Si (silicon) (Fd-3m), Hf on Si's site at the Frank partial of interstitial type, Burgers vector 1/3⟨111⟩, line along ⟨110⟩, fault plane (111), core structure: 5/7 ring, with every atom fourfold, one defect per 15.4 Å of line
functional: r2SCAN
remark: this method missed its lab check
binding energy to the dislocation (positive = attractive) at a Fermi level 0.16 eV above the VBM: 2.15 eV
binding energy to the dislocation (positive = attractive) at a Fermi level 0.42 eV above the VBM: 2.15 eV

SiC (silicon carbide) (P63mc), Al on Si's site at the C core of the basal 90° Shockley partial, 4H polytype, Burgers vector 1/3⟨1-100⟩, line along ⟨11-20⟩, glide plane (0001), core structure: glide set, with the single-period reconstruction, one defect per 12.3 Å of line
functional: HSE06 on r²SCAN geometries
remark: the same calculation in r2SCAN missed its lab check in Si
dislocation binding energy of the defect with charge -1, positive if attractive: 0.47 eV

GaAs (gallium arsenide) (F-43m), interstitial H at the Ga core of the Frank partial of vacancy type, Burgers vector b = 1/3⟨111⟩, dislocation line ∥ ⟨110⟩, stacking fault plane (111), most stable core found, defect spacing along the line 16.0 Å
functional: HSE06 on r²SCAN geometries
remark: the same calculation in r2SCAN missed its lab check in Si; includes the potential of a charged line, which depends on the cell
dislocation binding energy of the defect with charge +1, positive if attractive: 1.32 eV
dislocation binding energy of the defect with charge -1, positive if attractive: 1.58 eV